First-principles data

formula & system & method & remark & computed mean energy of the second-lowest Bi p level in the gap (above the valence band edge) [eV] & computed bottom of the second-lowest Bi p level in the gap (above the valence band edge) [eV] & computed top of the second-lowest Bi p level in the gap (above the valence band edge) [eV] & filling of the second-lowest Bi p level in the gap [%] & share on Bi of the second-lowest Bi p level in the gap [%] \\
\hline
GaN (space group P63mc) doped with 2.7×10²¹ cm⁻³ Bi (6.25% of the N sublattice) & neutral dopants in a periodic supercell, undoped r2SCAN lattice parameters, without SOC & DFT (r2SCAN) & not checked against measurements; the doped cell is a semimetal & 1.98 & 1.72 & 2.23 & 100 & 37 \\